DFT results

With one-shot HSE06 on r2SCAN+rVV10 orbitals and geometries, we obtain for a substrate-free HfO$_2$ film 4 cation layers thick, cut parallel to the (110) plane of the non-polar Pbcn crystal (indexed on a 4.9 × 5.7 × 5.2 Å cell, bare) (remark: this method missed its lab check; the k-mesh can miss a band edge) an ionisation energy (from the bulk band edge, mean of both faces) of 7.80 eV.